Calculated properties

Calculations on an O atom (bonded to 2 In and 2 Zn; 3.84 Å from the defect) at an O vacancy (charge 0; the missing O was bonded to 2 In, 1 Ga and 1 Zn; nearest metals Zn at 1.8 Å, Ga at 1.9 Å, In at 2.6 Å, In at 2.6 Å and Ga at 3.3 Å) in low-density amorphous InGaZnO4 (4.75 g/cm³) with LAK on r²SCAN geometries (remark: such values missed their lab check; a learned potential made the glass) yield a ¹⁷O quadrupole coupling constant (C_Q) of 2.24 MHz.